Calculated properties

A (10-10) slab of Pb5CdS6 in P-3m1, #164 (film thickness 7.1 Å) was studied in PBEsol, where its CBM depth below vacuum equals 4.16 eV. A neutral zirconium vacancy (V_Zr) in Zr6CN2 in P-31m, #162 (27-atom supercell) was studied in r2SCAN+D3(BJ), where its electronic density of states near the Fermi level (within about 0.4 eV) equals 0.722 states/eV per atom. V3Cr in C2/m, #12 was studied in HSE06, where its average volume per atom equals 12.5 A^3/atom. A neutral hafnium-on-antimony antisite defect (Hf_Sb) in HfTiSb in P4/nmm, #129 (24-atom supercell) was studied in BLYP, where its electronic density of states near the Fermi level (within about 0.4 eV) equals 0.825 states/eV per atom. Within PBEsol, a (100) slab of MgAg2TiSe4 in I-4, #82 (film thickness 11.8 Å) is found to have an ionization potential (IP) of 5.94 eV. Within PBE0, phosphorus on the antimony site (P_Sb) (site 5 of 5) in InGa7As3Sb5 in Pm, #6 (1 out of 10) (remark: doubtful) is found to have a calculated width of the largest electronic gap close to E_F of 0.802 eV and a calculated energy gap between occupied and unoccupied states of 0.802 eV. Within PBEsol, the (11-20) surface of TiPt3Si6 in P3m1 (5.7 Å film) is found to have a surface energy γ of 1.47 J m-2. Within r2SCAN+D3(BJ)-ATM+SOC, a free-standing 2D crystal of HfZrS2Te2 in Cm, #8 (thickness of 2 layers) is found to have a CBM depth below vacuum of 4.99 eV. Within rVV10, cadmium on the indium site (Cd_In) (site 2 of 2) in ε-indium monoselenide (1 out of 16) (remark: doubtful: the moment doesn't fit the electron count, so bands are partly filled on this k-mesh) is found to have a total spin moment m_s of the cell of 0.544 μ_B and a largest single-site spin moment (m_max) of 0.035 μ_B. The (010) surface of Ba2IrPdIn4 in Amm2 (11.3 Å film) was studied in r²SCAN, where its electronic density of states near the Fermi level (within about 0.2 eV) equals 0.575 states/eV per atom. A (001) slab of RhPt8Al2 in C2/m, #12 (film thickness 5.9 Å) was studied in r²SCAN, where its surface energy γ equals 1.82 J m-2. Sb substituting for S (next to 1 Ag, 1 Ge and 2 Rh) in AgRhGeS4 in Imma (1 in 16) was studied in r²SCAN (remark: doubtful), where its total spin moment m_s of the cell equals 0.224 μ_B and its largest single-site spin moment (m_max) equals 0.031 μ_B. Within HSE06+D3(BJ), a neutral tellurium-on-sulfur antisite defect (Te_S) (site 6 of 6) in Hf3Zr2S6Te4 in P1, #1 (30-atom supercell) is found to have an electronic density of states near the Fermi level (within about 0.4 eV) of 0.138 states/eV per atom. A free-standing 2D crystal of UO2Br in Cmcm, #63 (thickness of 2 layers) was studied in HSE06+D3(BJ), where its largest single-site spin moment (m_max) equals 0.867 μ_B. Within HSE06, a (001) slab of rhodium diarsenide (RhAs2) in P2_1/c, #14 (film thickness 11.2 Å) (remark: doubtful) is found to have a workfunction of 4.91 eV. Within MACE-MPA-0 (machine-learned potential), Cd2Cu3Si in P6_3/mmc, #194 is found to have an E_form of -0.01 eV per atom. Within r²SCAN, a neutral antimony vacancy (V_Sb) (site 1 of 3) in In4AsSb3 in Pm, #6 (32-atom supercell) is found to have a mean radial shift ⟨Δr⟩ of the defect's first neighbours (negative if inward) of -0.277 Å and a largest atomic shift in the host crystal of 0.983 Å. Within PBEsol, a (001) slab of Hf3Cr2N5 in I4/mmm, #139 (film thickness 10.9 Å) is found to have a magnetic moment per atom of 0.51 μB/atom. A (010) slab of Mg2SSe in Pmmn, #59 (film thickness 5.3 Å) was studied in LDA, where its CBM depth below vacuum equals 3.06 eV. Within MACE-MPA-0 (machine-learned potential), a neutral lithium interstitial (Li_i) in Zn5Se4Te in Imm2, #44 (30 atoms per supercell, pure elements as reference) is found to have a formation energy E_f of -0.27 eV. Ge substituting for Al in AlVO4 in P2/c (1 in 4) was studied in r2SCAN+D3(BJ)-ATM, where its total spin moment m_s of the cell equals 1 μ_B and its largest single-site spin moment (m_max) equals 0.697 μ_B. PtCu6 in R-3 was studied in PET-OMAD-S (machine-learned potential), where its polycrystalline shear modulus in the Voigt-Reuss-Hill approximation equals 47.62 GPa, its polycrystalline Young's modulus (Hill) equals 130.1 GPa, its elastic stiffness c11 equals 249.1 GPa, its elastic stiffness c12 equals 126.9 GPa, its elastic stiffness c13 equals 108.9 GPa and its elastic stiffness c33 equals 267.3 GPa. Within AM05, gold on the molybdenum site (Au_Mo) in Cr3Si-type Mo3Sn (1 out of 24) is found to have an electronic density of states near the Fermi level (within about 0.4 eV) of 0.636 states/eV per atom. Within PBEsol, a neutral palladium vacancy (V_Pd) (site 2 of 2) in Sc5Pd4Zn in P4/mmm, #123 (40-atom supercell) is found to have an electronic density of states near the Fermi level (within about 0.4 eV) of 0.789 states/eV per atom.